Simulation summary

r²SCAN+SOC gives a W_Ti center in tetragonal titanium niobium tantalum carbide (TiNb2TaC4) [P4/mmm] (25% W substitution) a density of states N(E) averaged over approximately EF ± 0.4 eV of 0.336 states/eV per atom. rMS-RPBEl gives a neutral In_Ag center (10-fold site) in trigonal Au3Ag2In4 intermetallic [P3m1] (36-atom simulation cell) a density of states N(E) averaged over approximately EF ± 0.4 eV of 0.339 states/eV per atom. r2SCAN gives CoNiCu2 [P3m1] a density of states N(E) averaged over approximately EF ± 0.4 eV of 0.625 states/eV per atom, a spin polarisation near the Fermi level of -43.73 % and a largest atomic spin magnetic moment of 1.828 μB. r2SCAN predicts that a neutral Ti_Al center (site 4 of 6) in orthorhombic TiNbW2Al12 intermetallic [Pmmm] (32-atom simulation cell) has a density of states N(E) averaged over approximately EF ± 0.4 eV of 0.339 states/eV per atom. rev-vdW-DF2 gives a neutral Va_Hf center in a sheet of hafnium titanium telluride (Hf2TiTe6) (27-atom simulation cell) (remark: doubtful) a density of states N(E) averaged over approximately EF ± 0.4 eV of 0.459 states/eV per atom. r²SCAN+rVV10 predicts that CdSnS2 [P4/mmm] has a density of states N(E) averaged over approximately EF ± 0.4 eV of 0.139 states/eV per atom. HSE06 predicts that tetragonal Fe5PtPd2Ni2 intermetallic [P4mm] has a density of states N(E) averaged over approximately EF ± 0.4 eV of 0.431 states/eV per atom, a spin polarisation near the Fermi level of -50.66 % and a largest atomic spin magnetic moment of 3.511 μB. PBEsol gives a Cd_Ag center (site 1 of 3) in trigonal Ag2Cu intermetallic [P-3m1] (substitution level 1/24) a density of states N(E) averaged over approximately EF ± 0.4 eV of 0.276 states/eV per atom. HSE12 gives orthorhombic tricopper silicide (Cu3Si) [Pmmn] a density of states N(E) averaged over approximately EF ± 0.4 eV of 0.203 states/eV per atom. PBEsol gives a neutral Va_Ba center in rhombohedral BaPd2Al intermetallic [R-3m] (52-atom simulation cell) a density of states N(E) averaged over approximately EF ± 0.4 eV of 0.460 states/eV per atom. MS1 gives a neutral H interstitial in Fe2Pd6Au [Fmmm] (27-atom cell) a density of states N(E) averaged over approximately EF ± 0.4 eV of 0.635 states/eV per atom, a spin polarisation near the Fermi level of -45.35 %, a total spin magnetic moment of the cell of 25.63 μB and a largest atomic spin magnetic moment of 3.406 μB. BLYP gives a neutral Nb_Ti center in tetragonal Ti4Nb4Rh intermetallic [I4/mmm] (27-atom simulation cell) a density of states N(E) averaged over approximately EF ± 0.4 eV of 1.347 states/eV per atom.